Calculations on an O atom (bonded to 2 In and 1 Zn at 2.00 to 2.08 Å) in InGaZnO<sub>4</sub> in a low-density amorphous state at 5.24 g/cm³ (defect-free, quenched sample 8) with DFT (r2SCAN) (remark: such values missed their lab check; a learned potential made the glass) yield a quadrupole coupling C_Q of ¹⁷O of 6.03 MHz and a field-gradient asymmetry η of 0.37.